Calculated properties

With r²SCAN+rVV10, we obtain for the Ta2C(0001)/Cs2GeF6(111) interface a shortest nearest-neighbor distance across the interface of 1.97 Å and an interface dipole of 2.87 eV. With r²SCAN+rVV10, we obtain for Pmc21 ScAlN2(110) [wurtzite (10-10)] on P3221 SiO2(10-11), fit 2 a shortest nearest-neighbor distance across the interface of 1.71 Å. With r²SCAN+rVV10, we obtain for the Mn2Au(001)/SrO(100) interface a shortest nearest-neighbor distance across the interface of 2.40 Å and an interface dipole of 2.05 eV. With r²SCAN+rVV10, we obtain for the Al(110)/BaBiO3(10-1) interface a shortest nearest-neighbor distance across the interface of 1.73 Å and an interface dipole of -0.0574 eV.